{"compound": "Ga-Zn-O in the amorphous phase (Ga:Zn at. ratio 5:1)", "system": "Ga atom (neighbours O at 1.88, 1.95, 2.03 and 2.11 Å; H at 1.55 Å; nearest metal Ga at 3.03 Å; 1.55 Å from the defect) at interstitial H (charge -1; as H on metal; nearest metals Ga at 1.6 Å, Ga at 2.7 Å, Ga at 3.2 Å, Ga at 3.2 Å and Zn at 3.4 Å)", "method": "r²SCAN", "remark": "not checked against measurements; a learned potential made the glass; usually not the lowest form at this charge; includes a lasting rearrangement of the glass; without the cell's charged background, about 0.2 eV higher per unit of positive charge; with the core hole its sign may differ", "initial-state contribution to the Ga 1s binding energy shift from the average over Ga atoms in the defect-free film [eV]": -0.50, "Ga 1s binding energy shift without final-state effects, relative to the same atom in the absence of the defect [eV]": -0.45}
{"compound": "Ga-Zn-O in the amorphous phase (Ga:Zn at. ratio 1:2)", "system": "Ga atom (bonded to 4 O; 3.63 Å from the defect) at an O vacancy (charge 0; the missing O was bonded to 1 Ga and 3 Zn; nearest metals Ga at 1.4 Å, Zn at 2.0 Å, Zn at 2.4 Å, Zn at 2.5 Å and Ga at 3.4 Å)", "method": "r²SCAN", "remark": "not checked against measurements; a learned potential made the glass; includes a lasting rearrangement of the glass; with the core hole its sign may differ", "initial-state contribution to the Ga 1s binding energy shift from the average over Ga atoms in the defect-free film [eV]": 0.09, "Ga 1s binding energy shift without final-state effects, relative to the same atom in the absence of the defect [eV]": -0.16}
{"compound": "amorphous In-Ga oxide (In:Ga = 1:5)", "system": "Ga atom (bonded to 4 O; to 5 O without the defect; 2.37 Å from the defect) at an O vacancy (charge 0; the missing O was bonded to 3 Ga; nearest metals Ga at 1.5 Å, Ga at 1.8 Å, Ga at 2.4 Å, Ga at 2.9 Å and In at 3.6 Å)", "method": "r²SCAN", "remark": "not checked against measurements; a learned potential made the glass; with the core hole its sign may differ", "initial-state contribution to the Ga 1s binding energy shift from the average over Ga atoms in the defect-free film [eV]": 0.28, "Ga 1s binding energy shift without final-state effects, relative to the same atom in the absence of the defect [eV]": 0.31}
{"compound": "In-Ga-O in the amorphous phase (In:Ga at. ratio 2:1)", "system": "Ga atom (bonded to 4 O; 2.83 Å from the defect) at interstitial H (charge -1; as H on metal; nearest metals In at 1.8 Å, Ga at 2.5 Å, Ga at 2.8 Å, Ga at 2.9 Å and Ga at 3.0 Å)", "method": "r²SCAN", "remark": "not checked against measurements; a learned potential made the glass; usually not the lowest form at this charge; includes a lasting rearrangement of the glass; without the cell's charged background, about 0.2 eV higher per unit of positive charge; with the core hole its sign may differ", "initial-state contribution to the Ga 1s binding energy shift from the average over Ga atoms in the defect-free film [eV]": 0.25, "Ga 1s binding energy shift without final-state effects, relative to the same atom in the absence of the defect [eV]": -0.01}